We ran PBEsol+DMFT on Hg3Mn3Se2Te4 [P3m1] and found that its highest long-lived on-site d-electron moment in the paramagnetic (PM) phase is 4.785 μB and its largest equal-time local magnetic moment of any d shell is 4.807 μB.
We ran PBEsol+DMFT on Co3Ir3Nb2 [P-6m2] (lattice fixed to that of Mo2Ir3Co3) and found that its highest long-lived on-site d-electron moment in the paramagnetic (PM) phase is 0.315 μB, its largest equal-time local magnetic moment of any d shell is 1.718 μB and its quasiparticle mass enhancement 1/Z is 1.476.